DFT results

Formula & System & Theory & Remark & Result \\
\hline
RuCl on Ru/Si-terminated CsCl-type RuSi(110) precovered with 14.4 Si atoms per square nanometre & surface cell area 0.97 nm² & r2SCAN+rVV10//rev-vdW-DF2 & the same calculation in rev-vdW-DF2 missed its lab check on clean surfaces; an adsorbed state may be short-lived & formation energy referenced to solid Ru and gas-phase HCl and H2 -1.56 eV; adsorption energy difference from the bare surface (positive if weaker) -1.72 eV \\
CH3O adsorbed on Ir(111) precovered with 2.9 PF3 per nm² & 1.03 nm² cell & RPBE//rev-vdW-DF2 & the same calculation in rev-vdW-DF2 missed its lab check on clean surfaces & formation energy relative to CH4(g), H2O(g) and H2(g) 2.03 eV; adsorption energy difference from the bare surface (positive if weaker) 0.05 eV \\
SiH3SiH2/Si-terminated Mo3Si(110) with an F precoverage of 14.8 nm⁻² & surface cell area 1.35 nm² & r2SCAN+rVV10//rev-vdW-DF2 & the same calculation in rev-vdW-DF2 missed its lab check on clean surfaces; the surface itself rearranges; the layer rearranges into a higher form than its reference, and a lower one may exist; the layer has a lower arrangement that the search missed; may include a further rebuilding of the surface & formation energy referenced to gas-phase SiH4 and H2 -0.24 eV \\
oxygen interstitial close to the amorphous HfO2/amorphous InGa3Zn2O8 interface & 4.1 Å into amorphous HfO2 from interface 2, bonded to 2 Hf + 1 O at charge 0 and to 5 Hf at charge -2, EF at the VBM of amorphous InGa3Zn2O8, relative to O2 molecules & HISS & one site in one model; not checked against measurements & formation energy of the 0 charge state 1.28 eV \\
SiHI2 adsorbed on silicon-terminated RhSi(011) with the MnP structure (lattice axes b < a < c) and a precoverage of 12.6 Si per nm² & surface cell area 1.58 nm² & r2SCAN+rVV10//rev-vdW-DF2 & the same calculation in rev-vdW-DF2 missed its lab check on clean surfaces; the search may have missed a lower arrangement of the layer & formation energy relative to HI(g), SiH4(g) and H2(g) -2.57 eV \\
Hf(NH3)F2 adsorbed on the Hf/N-terminated HfN(100) surface & - & optB88-vdW//rev-vdW-DF2 & the same calculation in rev-vdW-DF2 missed its lab check; some starts fell apart, so it may be short-lived & formation energy taking Hf(s), HF(g), NH3(g) and H2(g) as the reference states -5.62 eV \\
AlH(CH3) adsorbed on the Al/Ni-terminated (110) surface of NiAl precovered with 1.2 iPr-amd per nm² & 1.64 nm² cell, iPr-amd: N,N'-diisopropylacetamidinate & rev-vdW-DF2 & this method missed its lab check on clean surfaces & formation energy relative to Al(s) and CH4(g) -0.57 eV \\
interstitial O near the interface of amorphous La2O3 on amorphous SiO2 & 1.8 Å into the amorphous La2O3 from interface 1, bonded to 4 La at charge +2, bonded to 4 La at charge -2, Fermi level at the VBM of amorphous La2O3, against O2 molecules & DFT-HSE06 & one site in one model; the defect moves or rebonds away from this site; not converged with the cell's size; not checked against measurements & formation energy of the +1 charge state -1.23 eV; formation energy of the 0 charge state -0.40 eV \\